compound, case, functional, remark, ¹⁷O quadrupolar coupling constant C_Q [MHz], asymmetry parameter of the nuclear quadrupole interaction
amorphous form of InGaZnO4, "O atom (bonded to 2 Ga and 1 Zn; 3.66 Å from the defect) at an O vacancy holding one H (charge -1; as H on metal; the missing O was bonded to 1 In and 2 Zn; nearest metals Zn at 1.9 Å, In at 2.2 Å, Zn at 2.4 Å, Ga at 3.0 Å and Zn at 3.5 Å)", r2SCAN, "such values missed their lab check; a learned potential made the glass; metals trap two of the electrons, and in HSE06 such forms are almost never as stable as charge +1", 6.09, 0.35